Formula  Space group  System  Functional  Remark  E_form [eV per atom]
CuAl2-type CrSb2  -  -  r²SCAN  doubtful: it includes the strain energy of another functional's geometry  0.14
ordered Al1.5Ga0.5P0.5Sb0.5Bi  Cm, monoclinic  -  GGA-PBEsol  -  -0.07
Al4Y  Imma, orthorhombic  -  r²SCAN  -  -0.37
ZrWC  P3m1  -  SevenNet-l3i5 (machine-learned potential)  -  -0.34
Pt3NiSi4  Pm, monoclinic  -  GGA-PBEsol  -  -0.70
Zn4Cd2S3Te2Se  Cm, monoclinic  -  r²SCAN  -  -0.71
ordered Cd0.5Mg0.125Hg0.375S0.5Se0.5  P3m1, trigonal  -  PET-OMat-S (machine-learned potential)  -  -0.54
CoTe2  P-3m1  sheet, 1 layer  rev-vdW-DF2  -  -0.06
CuAuInSb  P3m1, trigonal  -  LDA  doubtful: it includes the strain energy of another functional's geometry  -0.09
ordered InSbSe1.5Te1.5  Imm2, orthorhombic  -  rSCAN  doubtful: it includes the strain energy of another functional's geometry  -0.18
ordered Ga0.5Al0.5P0.5Sb0.5  R3m, rhombohedral  -  SevenNet-0 (machine-learned potential)  -  -0.26
ZrSnS2Se2  P2/m  sheet, 1 layer  PET-OMat-S (machine-learned potential)  doubtful: it includes the strain energy of another functional's geometry  -0.87
SbGaSe2Te  Cm, monoclinic  -  LDA  doubtful: it includes the strain energy of another functional's geometry  -0.28
Ti2Co4AgAl  Cmmm  -  PET-OMat-S (machine-learned potential)  -  -0.30
Li3SbS3  R-3, rhombohedral  -  GGA-PBEsol  -  -0.94
MgZnGe2O6  R3  -  RPBE  -  -1.66
CaGe2Sn3O6  Cm, monoclinic  -  GGA-PBEsol  -  -1.51
Ga5InP5As  P3m1, trigonal  -  SevenNet-0+D3(BJ) (machine-learned potential)  -  -0.33
Mo3Re  P4/mmm  -  SevenNet-l3i5 (machine-learned potential)  -  0.03
Al5GaSb6  Pmm2, orthorhombic  -  GGA-PBE  -  -0.16
ordered PbSe0.625S0.375  -  sheet  PET-OMAD-S (machine-learned potential)  -  -0.25
Hg2AsI  R3m, rhombohedral  -  MACE-MPA-0 (machine-learned potential)  -  -0.13
AlInMgO4  R3m, rhombohedral  -  r²SCAN  -  -2.67
ordered Al0.75Ga0.25Te  I-42m, tetragonal  -  GGA-PBEsol  -  -0.11
In2ScYN4  Cm, monoclinic  -  SevenNet-0 (machine-learned potential)  -  -0.80
TiTlAsSe5  P-1, triclinic  -  GGA-PBEsol  doubtful: it includes the strain energy of another functional's geometry  -0.43
AlInO3  R3c, rhombohedral  -  PBEsol+D3(BJ)  -  -2.37
In2Ga2Te3S  R3m  -  PBEsol+D3(BJ)  doubtful: it includes the strain energy of another functional's geometry  -0.24
CoFe2Mo3B3  Amm2, orthorhombic  -  GGA-PBE  doubtful: it includes the strain energy of another functional's geometry  -0.38
MoNbN2  P3m1, trigonal  -  GGA-PBE  -  -0.72
ordered Sn0.5Ge0.5Se0.5Te0.5  P21/m, monoclinic  sheet, 1-layer  PET-OMat-S (machine-learned potential)  doubtful: it includes the strain energy of another functional's geometry  -0.18
Rb2SnBr3Cl3  Fmm2  -  r2SCAN+D3(BJ)-ATM  -  -1.70